Crystal; Space group; System; Functional; Remark; Work function φ [eV]
AgInSn2; P4/mmm; (110) facet, 7.0 Å thick; r2SCAN; doubtful; 4.3
CaMgGa2Al; -; thin film exposing the (100) face, ≈11 Å thick, Al → In substitution at the outermost Al sites; r2SCAN; -; 4.0
WIr3; Pm-3m; (111) facet, 6.7 Å thick; r2SCAN; -; 5.4
RhAsP; P2_1/c; (001) facet, 11.0 Å thick; optB86b-vdW; -; 5.0
SnSi8C; R3m; (11-20) facet, 7.5 Å thick; SCAN+rVV10; -; 5.1
Ru3Co2Ni2; Cm; (010) facet, 5.1 Å thick; BEEF-vdW; -; 4.7
Ta4Mo5; I4/mmm; (110) facet, 20.3 Å thick; rev-vdW-DF2; -; 4.9
ErFe2B2; I4/mmm; (100) surface, 7.1 Å film; r2SCAN; -; 4.4